{"formula": "NaBeAs", "sg": "P63/mmc", "xc": "r2SCAN's bands fitted to HSE06's (with spin-orbit coupling)", "Eg used (HSE06+SOC) [eV]": 1.90}
{"formula": "NiTeO3 (nickel(II) tellurite)", "sg": "Pnma", "case": "start: r²SCAN", "xc": "spin-polarised G₀W₀@r2SCAN (with r2SCAN+U's spin-orbit coupling added)", "r2SCAN+G0W0 band gap with SOC [eV]": 3.80, "conduction band edge spin splitting (r2SCAN+G0W0 with SOC) [eV]": 0.00, "position of the lowest empty d state relative to the CBM from r²SCAN-based G₀W₀ with spin-orbit coupling [eV]": 0.00}
{"formula": "Fe2OS2Sr", "sg": "Pmmn", "case": "temperature: 300", "xc": "HSE06 hybrid DFT", "remark": "without scattering by spins", "κL along the highest-κL direction (BTE, HSE06, 300 K) [W/(m·K)]": 3.46, "orientation-averaged phonon thermal conductivity at 300 K excluding phonon-isotope scattering (BTE with the HSE06 hybrid functional) [W/(m·K)]": 2.92, "300 K lattice thermal conductivity (LTC) along a from the Peierls–Boltzmann equation using HSE06 [W/(m·K)]": 3.46, "κph,b (300 K, HSE06 BTE) [W/(m·K)]": 3.00, "HSE06 lattice thermal conductivity κ_lat in the c direction at 300 K from the phonon Boltzmann equation [W/(m·K)]": 2.28}
{"formula": "Pd3B", "sg": "C2/m", "xc": "r2SCAN, from the optical spectrum", "plasma frequency of the conduction electrons [eV]": 6.07}
{"formula": "Ta2Nb5W5", "sg": "C2/m", "xc": "r2SCAN meta-GGA", "mass per unit volume [g/cm3]": 14.21, "ΔE vs. competing phases [meV atom⁻¹]": 34, "E_coh [eV per atom]": 7.35, "density of states at the Fermi energy [per eV per atom]": 0.82}
{"formula": "Ba3Ge2P4", "sg": "P21/c", "xc": "HSE06 hybrid DFT", "HSE06 minimum same-k energy spacing from the lowest conduction band to the next near the conduction band minimum (up to 5 eV) [eV]": 0.00}
{"formula": "Ni5Sn", "sg": "C2/m", "xc": "r2SCAN meta-GGA", "G-modulus [GPa]": 71, "Young's modulus of elasticity [GPa]": 188}
{"formula": "Cd3ZnTe4", "sg": "I-42m", "xc": "r2SCAN+rVV10", "bulk modulus K [GPa]": 45}